{"compound": "sapphire (Al₂O₃)", "system": "C-O pair (C_Al–Oᵢ), charge 0, spin 1/2, about C1 symmetry, nucleus: Al with 6 O at 1.82 to 2.05 Å, 1.82 Å from the atom with the most spin", "method": "HSE06", "remark": "this charge is never the stable one", "quadrupole coupling eQVzz/h of ²⁷Al [MHz]": -3.64, "field-gradient asymmetry η": 0.39, "net spin on the atom (in its Voronoi cell) [electrons]": -0.003, "net s spin on the atom (in its PAW sphere) [electrons]": -0.002, "net p spin on the atom (in its PAW sphere) [electrons]": -0.003}
{"compound": "elementary step CH₂CHCHCH₂O* + * → CH₂CHCHCHO* + H* on Ir(211)", "method": "r2SCAN+rVV10//rev-vdW-DF2", "remark": "not checked against measurements", "reaction energy (each species adsorbed separately) [eV]": -0.84}
{"compound": "orthorhombic TiSi", "space_group": "Pnma, orthorhombic", "system": "self-supporting film (orientation (100), thickness 0.65 nm), atomic layers: 8, termination: Ti on Si (both faces), unrelaxed first interlayer spacing: 0.86 Å, temperature: 300 K, current direction: [010]", "method": "RPBE on rescaled r2SCAN geometries", "remark": "not checked against measurements; very sensitive to the Fermi level", "ballistic conductance per width [G₀/nm]": 0.982, "ballistic conductance per cross-sectional area [×10¹⁵ S/m²]": 0.116, "ratio to the bulk's ballistic conductance per area": 0.459, "ratio to the bulk's conductivity (at the same constant relaxation time)": 0.266}
{"compound": "amorphous In-Ga-Zn-O (In:Ga:Zn = 4:2:3)", "system": "O atom (bonded to 4 In; to 3 In and 1 Zn without the defect; 3.71 Å from the defect) at an O vacancy holding one H (charge +1; as H on metal; the missing O was bonded to 2 In and 2 Ga; nearest metals Ga at 1.8 Å, Ga at 2.1 Å, In at 2.5 Å, In at 2.5 Å and Zn at 3.2 Å)", "method": "r²SCAN", "remark": "not checked against measurements; a learned potential made the glass; without the cell's charged background, about 0.2 eV higher per unit of positive charge; with the core hole its sign may differ", "initial-state O 1s binding-energy shift (relative to its element's mean in the defect-free film) [eV]": 0.01, "initial-state O 1s binding-energy shift (relative to the same atom without the defect) [eV]": 0.35}
{"compound": "an extra Na atom in amorphous Ta2O5", "system": "charge +1, Fermi level at mid-gap, mean over cells' lowest sites", "method": "PBEsol on r2SCAN geometries", "remark": "not checked against measurements; a learned potential made the glass", "solution energy (against bulk Na) [eV]": -2.85, "solution energy (against a free Na atom) [eV]": -4.00}
{"compound": "amorphous ternary oxide containing indium and gallium in a mole ratio of 1 to 5", "system": "O atom (neighbours Ga at 1.83 Å (which has 4 O), Ga at 1.90 Å (5 O), Ga at 1.98 Å (6 O); 2.98 Å from the defect) at an O vacancy holding two H (charge +1; as H2; the missing O was bonded to 3 Ga; nearest metals Ga at 2.2 Å, Ga at 2.2 Å, Ga at 2.5 Å, In at 3.5 Å and Ga at 3.7 Å)", "method": "HSE06 on r2SCAN geometries", "remark": "not checked against measurements; a learned potential made the glass; it may ionize in a larger cell; this form is never the stable one in HSE06", "isotropic ¹⁷O hyperfine coupling [MHz]": -49.8, "principal ¹⁷O hyperfine value (smallest in size) [MHz]": -43.9, "principal ¹⁷O hyperfine value (middle in size) [MHz]": -44.1, "principal ¹⁷O hyperfine value (largest in size) [MHz]": -61.5}
{"compound": "amorphous form of InGaZnO₄", "system": "In atom (bonded to 5 O; 1.82 Å from the defect) at an O vacancy (charge 0; the missing O was bonded to 3 In; nearest metals In at 1.7 Å, In at 1.8 Å, In at 2.1 Å, Zn at 3.1 Å and In at 3.2 Å)", "method": "r²SCAN", "remark": "not checked against measurements; a learned potential made the glass; with the core hole its sign may differ", "initial-state In 1s binding-energy shift (relative to its element's mean in the defect-free film) [eV]": 0.58, "initial-state In 1s binding-energy shift (relative to the same atom without the defect) [eV]": 0.33}
{"compound": "Bi_ad on free-standing ML InSe", "method": "r2SCAN+rVV10", "remark": "such values missed their lab check", "transition level above valence band (+2/+1) [eV]": -0.40, "transition level below conduction band (+2/+1) [eV]": 2.47, "transition level relative to the vacuum level (+2/+1) [eV]": -6.67, "transition level above valence band (+1/0) [eV]": 1.05, "transition level below conduction band (+1/0) [eV]": 1.02, "transition level relative to the vacuum level (+1/0) [eV]": -5.22}
{"compound": "a single Cu adatom on Cu(100) with Al in a quarter of its top layer", "method": "PBEsol", "remark": "the same calculation in r2SCAN+rVV10 missed its lab check on metal adatoms; the added element's arrangement is assumed", "adsorption energy from the free atom (negative if bound) [eV]": -3.417}
{"compound": "amorphous In-Ga-Zn-O (In:Ga:Zn = 1:1:2)", "system": "O atom (bonded to 2 In and 2 Zn; 3.20 Å from the defect) at an O vacancy holding one H (charge +1; as H on metal; the missing O was bonded to 2 In and 2 Zn; nearest metals In at 1.9 Å, Zn at 2.5 Å, In at 2.6 Å, Zn at 3.0 Å and Zn at 3.4 Å)", "method": "HSE06 on r2SCAN geometries", "remark": "such values missed their lab check; a learned potential made the glass", "quadrupole coupling C_Q of ¹⁷O [MHz]": -0.91}
{"compound": "H₂S adsorbed on Ru(0001) precovered with 1 ML H in fcc hollows", "system": "undissociated, 0.99 molecules/nm²", "method": "vdW-DF2", "remark": "not checked against measurements", "adsorption energy (negative if bound) [eV]": -0.17}
{"compound": "an antiparallel bilayer of GaS on H-MoTe2 in AbA BaaB stacking", "system": "sites lettered from the bottom, anions in capitals, strained to a common lattice", "method": "rev-vdW-DF2", "remark": "not checked against measurements; sensitive to the choice of valence shells", "interlayer spacing between the facing atomic planes [Å]": 3.318}
{"compound": "AlN(10-10), with one OH on each top Al and one H on each top N, after adsorbing 8.6 HCl per nm²", "system": "lateral cell area of 0.93 nm²", "method": "r2SCAN+rVV10", "remark": "a rebuilt layer, which a real surface needn't reach; the starting surface has a lower form", "mean Bader charge before the modification (surface Al bonded to 1 Cl of the added atoms) [e]": 2.52, "mean Bader charge after the modification (surface Al bonded to 1 Cl of the added atoms) [e]": 2.50, "mean length of the intact back bonds to N before the modification (surface Al bonded to 1 Cl of the added atoms) [Å]": 1.892, "mean length of the intact back bonds to N after the modification (surface Al bonded to 1 Cl of the added atoms) [Å]": 1.888}
{"compound": "a vacancy of Pd in free-standing monolayer PdS2 (pentagonal)", "method": "r2SCAN+rVV10", "remark": "such values missed their lab check", "transition level above valence band (-1/-2) [eV]": 2.06, "transition level below conduction band (-1/-2) [eV]": -0.62, "transition level relative to the vacuum level (-1/-2) [eV]": -3.69}
{"compound": "amorphous In-Ga-Zn-O (In:Ga:Zn = 1:2:1)", "system": "Ga atom (neighbours O at 1.84, 1.89, 1.94, 2.04 and 2.04 Å; nearest metal Zn at 2.83 Å; 4.02 Å from the defect) at an O vacancy holding one H (charge 0; as H on metal; the missing O was bonded to 2 Ga and 1 Zn; nearest metals Ga at 1.6 Å, Zn at 2.1 Å, Ga at 2.3 Å, Ga at 3.1 Å and Zn at 3.1 Å)", "method": "LAK on r2SCAN geometries", "remark": "not checked against measurements; a learned potential made the glass; the isotropic part lacks core polarization; this form is never the stable one in HSE06", "isotropic ⁶⁹Ga hyperfine coupling [MHz]": 23.5, "principal ⁶⁹Ga hyperfine value (smallest in size) [MHz]": 21.0, "principal ⁶⁹Ga hyperfine value (middle in size) [MHz]": 21.6, "principal ⁶⁹Ga hyperfine value (largest in size) [MHz]": 27.8}
{"compound": "bilayer of MoSSe (S-Mo-Se from the bottom) on MoSe2 with its upper layer shifted 5/6 of the cell's long diagonal from AbA AcA stacking", "system": "sites lettered from the bottom, anions in capitals, strained to a common lattice, AbA BaB is at 1/3", "method": "r2SCAN+rVV10", "remark": "not checked against measurements", "energy relative to AbA BaB stacking [meV per unit cell]": 48.98, "interlayer spacing between the facing atomic planes [Å]": 3.524, "electrostatic potential step (vacuum above minus below) [mV]": 660.9}
{"compound": "CrB-type AlHf", "system": "orientation-averaged, single crystal, diffuse surface scattering (p = 0)", "method": "RPBE + a Boltzmann size-effect model", "remark": "not checked against measurements; its bulk resistivity comes from a calculation that missed its lab check", "thin-film resistivity at 295 K (5 nm thick) [μΩ cm]": 53.9, "thin-film resistivity at 295 K (10 nm thick) [μΩ cm]": 44.9, "thin-film resistivity at 295 K (20 nm thick) [μΩ cm]": 40.4, "thin-film resistivity at 295 K (50 nm thick) [μΩ cm]": 37.9}
{"compound": "dehydrated amorphous SiO₂ with strained, exposed Si sites and 1.4 free OH/nm²", "system": "surface O atom (bonded to H and Si; donating an H bond to O; 1.2 Å below the adsorbate-free surface's top heavy atom) beside reacted H2O (split into OH (on Si) and H (on O)), 0.69 nm⁻² coverage", "method": "r2SCAN on r2SCAN+rVV10 geometries", "remark": "one small patch, and a learned potential made the glass; the surface is metastable, as it has a lower form; other products may be lower", "Bader charge of O (ground state) [e]": -1.51, "Bader charge of O (with the core hole, counting its charge) [e]": -0.86}
{"compound": "solid CH3BCl5NSi (SMILES CN(B(Cl)Cl)[Si](Cl)(Cl)Cl)", "system": "molecular crystal, space group P21/m, 2 formula units per primitive cell", "method": "r2SCAN-D4//rev-vdW-DF2", "remark": "the same calculation in rev-vdW-DF2 missed its lab check on differences between like compounds", "static sublimation energy (no vibrations) [kJ/mol]": 72.4, "sublimation enthalpy at 298 K [kJ/mol]": 67.6, "D4 dispersion part of the static sublimation energy [kJ/mol]": 45.6}
{"compound": "gas-phase cleavage of the Ge⁺–F bond in GeF⁺ to give Ge⁺ and F", "method": "ωB97M-V//ωB97X-D3(BJ)", "remark": "not checked against measurements", "dissociation energy at 0 K [eV]": 5.51}
{"compound": "adsorption system AlH₂(N(CH₃)₂) on molybdenum (110)", "method": "detailed balance with unit sticking on r2SCAN+rVV10//rev-vdW-DF2", "remark": "the same calculation in rev-vdW-DF2 missed its lab check on binding energies", "log10 of the desorption rate constant in s⁻¹ (200 °C)": -19.5, "log10 of the desorption rate constant in s⁻¹ (300 °C)": -13.0, "log10 of the desorption rate constant in s⁻¹ (400 °C)": -8.4}
{"compound": "Ga₂Se₃ monolayer in the α-In₂Se₃ structural family", "system": "εxx = εyy = -4%, geometry optimized from a polar structure, bottom metal CN = 4, top metal CN = 6", "method": "PBEsol", "remark": "not checked against measurements", "lattice constant [Å]": 3.620, "thickness between its outer atomic planes [Å]": 6.45, "height of the middle anion above the metals' mean [Å]": 0.358, "out-of-plane 2D polarization (positive upward) [pC/m]": -11.02, "electrostatic potential step (vacuum above minus below) [V]": -1.245, "mean in-plane 2D stress (positive if tensile) [N/m]": -6.08}
{"compound": "decomposition of chemisorbed or physisorbed AlHF₂ to surface-bound AlHF and F on Al/Co-terminated CoAl(110)", "method": "r2SCAN+rVV10//rev-vdW-DF2", "remark": "the same calculation in rev-vdW-DF2 missed its lab check; the slab's lower magnetic state isn't used", "activation barrier from the adsorbed reactant [eV]": 0.63, "energy of the transition state relative to the gas-phase reactant [eV]": -2.42}
{"compound": "bilayer heterostructure of H-MoSTe atop WSe₂ (stacking sequence AbA CaC, Te-Mo-S with Te at the interface)", "system": "bottom-up stacking notation, uppercase anions, strained into a commensurate 1×1 cell", "method": "optB86b-vdW", "remark": "not checked against measurements", "electrostatic potential step (vacuum above minus below) [mV]": -1340.3, "interlayer shear mode of rigid layers [cm-1]": 16.0, "interlayer breathing mode of rigid layers [cm-1]": 26.4}
{"compound": "Ga_Ru defect 1.3 Å beneath the Al-terminated (100) surface of RuAl", "method": "BEEF-vdW on rescaled rev-vdW-DF2 geometries", "remark": "the same calculation in rev-vdW-DF2 missed its lab check on pure metals", "substitution energy (Ga taken from gaseous GaH3 minus 3/2 H2, Ru returned to solid Ru) [eV]": 0.12, "segregation energy (from the like site 4.3 Å deep, negative if this site is favored) [eV]": 0.98}
{"compound": "clean TiN(100) surface", "system": "reaction Mo(cht)(CO)3 → MoC10H8O3* (in which its C bonds to the surface's N; Mo(cht)(CO)3 = tricarbonyl(cycloheptatriene)molybdenum), lateral cell area: 1.16 nm²", "method": "RPBE//r2SCAN+rVV10", "remark": "r2SCAN+rVV10 missed its lab check on barriers", "transition-state energy (relative to the separated reactants) [eV]": 1.33}
{"compound": "the aqueous oxidation of the Si-Si bond of Si(OH)2F-SiH3 (a cluster model of silicon) by H2O2", "system": "3 further explicit waters, etchant at 1 mol/L, multistep oxidation", "method": "r2SCAN-D4/SMD//B3LYP-D4", "remark": "this method missed its lab check", "Gibbs energy of the reactant complex relative to the separated reactants (25 °C) [kJ/mol]": 9.4, "Gibbs energy of the intermediate relative to the separated reactants (adduct, 25 °C) [kJ/mol]": 38.8, "Gibbs energy of the second transition state relative to the separated reactants (Si-O forms, Si-Si breaks, O-O breaks and H transfer, 25 °C) [kJ/mol]": 30.6, "Gibbs energy of the product complex relative to the separated reactants (25 °C) [kJ/mol]": -533.4}
{"compound": "a free-standing (010) film of 6 cation layers cut from polar orthorhombic (Pca21) ZrO2", "system": "polar axis c, at -1.5% biaxial strain, bare", "method": "one-shot HSE06 on r2SCAN+rVV10 orbitals and geometries", "remark": "not checked against measurements; the k-mesh can miss a band edge", "electron affinity (from the bulk band edge, mean of both faces) [eV]": 2.58}
{"compound": "otherwise clean Ge(001)-2×1", "system": "reaction GeH2* → Ge* + H2(g) (elimination from an adsorbed fragment; the group's H leaves with one of its own H atoms) bridging the two atoms of one dimer (Ge and Ge), 2.56 nm² cell", "method": "transition-state theory on HSE06-D3(BJ)//r2SCAN+rVV10", "remark": "not checked against measurements; the surface rearranged as it relaxed", "log10 of the rate constant of crossing the barrier in s⁻¹ (300 °C)": 4.0, "log10 of the rate constant of crossing the barrier in s⁻¹ (400 °C)": 5.4, "log10 of the rate constant of crossing the barrier in s⁻¹ (500 °C)": 6.4}
{"compound": "Si₃Ge:B (P-4m2, [B] = 1.9×10²⁰ cm⁻³, 1.56% of Ge sites)", "system": "ordered alloy phase, periodic dopants in the neutral charge state, undoped r2SCAN lattice vectors, spin-orbit effects omitted", "method": "TASK on r2SCAN geometries", "remark": "not checked against measurements", "shift of the valence band edge on doping (aligned at the host's cores) [eV]": 0.023, "spectral weight kept by the valence band edge [%]": 99, "share of the valence band edge on B [%]": 0.7, "shift of the conduction band edge on doping (aligned at the host's cores) [eV]": 0.022, "spectral weight kept by the conduction band edge [%]": 99, "share of the conduction band edge on B [%]": 0.2}
{"compound": "native-oxide model for ruthenium consisting of a disordered RuO₂ layer on Ru(0001) with 3.8 OH per square nanometre", "system": "reaction O-[C3H9Si]* + MoCl5 → O-MoCl4* + [C3H9Si]Cl at a full inhibitor layer of (dimethylamino)trimethylsilane (bound by SiMe3(NMe2) + H* → SiC3H9* + C2H7N; 2.5 per nm²), in-plane cell area 1.57 nm², pressure of the gas 10 Pa", "method": "transition-state theory on optB88-vdW//r2SCAN+rVV10", "remark": "not checked against measurements; from a constrained structure, not a true saddle; its electronic state is in doubt; one patch of a glass that a learned potential made; other bonds change too; with estimated vibrations", "log10 of the net rate per site in s⁻¹, ignoring competing reactions (250 °C)": -15.1, "log10 of the net rate per site in s⁻¹, ignoring competing reactions (400 °C)": -12.2, "log10 of the net rate per site in s⁻¹, ignoring competing reactions (550 °C)": -10.3}
{"compound": "(2×1)-reconstructed Si(100) carrying one H on every dimer atom", "system": "etch step Cl2(g) → Cl (on its neighbour Si) + Cl (on the site's own Si), with the surface's Si-Si (the named bond) parted (the first reaction of Cl2 near the Si-Si dimer bond of (*Si)2(*SiH)SiH), lateral cell area of 1.18 nm²", "method": "transition-state theory on HSE06-D3(BJ)//r2SCAN+rVV10 with a ωB97M-V cluster correction", "remark": "r2SCAN+rVV10 missed its lab check on barriers; another bond may react more easily", "log10 of the rate of crossing the barrier in s⁻¹ (from the gas at 1 Torr, per free site, 25 °C)": -8.6, "log10 of the rate of crossing the barrier in s⁻¹ (from the gas at 1 Torr, per free site, 250 °C)": -3.6, "log10 of the rate of crossing the barrier in s⁻¹ (from the gas at 1 Torr, per free site, 600 °C)": -0.9, "log10 of the rate constant of crossing the barrier in s⁻¹ (from the adsorbed state, 25 °C)": -2.1, "log10 of the rate constant of crossing the barrier in s⁻¹ (from the adsorbed state, 250 °C)": 4.0}